Computed values

Within PET-OMat-S (machine-learned potential), a (010)-oriented Ag$_{3}$CuSn$_{2}$ surface (#71) (8.4 Å film) is found to have an E$_{surf}$ of 0.6 J/m^2.
Mg3S2Te (P31m) was studied in HSE06@PBE, where its calculated E$_{g}$ equals 3.1 eV.
C$_{2}$SiTa (#186) was studied in PET-MAD-S 1.6 (machine-learned potential), where its formation energy per atom equals 0.0 eV/atom.
a (11-20)-oriented Bi$_{2}$O$_{6}$Sr surface (#162) (5.6 Å film) was studied in LDA (remark: doubtful: it includes the strain energy of another functional's geometry), where its E$_{surf}$ equals 1.1 J/m^2.